Computed values

| compound | symmetry | system | method | remark | result |
|---|---|---|---|---|---|
| O6TiZr2 | #164 | - | PBE | - | theoretical bandgap energy 1.89 eV |
| GeO6SnZn2 | #146 | - | PBEsol | - | mh* (harmonic average over directions) 2.362 m_e |
| cubic Br6K2Sn | #225 | (001) biaxial strain, ε = +1.6% | AM05 | doubtful | mh* (harmonic average over directions) 1.123 m_e |
| HfS2Se2Zr | #1 | P1 ordered phase, 67% dissimilar pairs | PET-OMAD-S+D3(BJ) (machine-learned potential) | doubtful: it relaxed to a cell whose proportions differ from the given one's by over 8% | volume 26.2 Å³ per atom |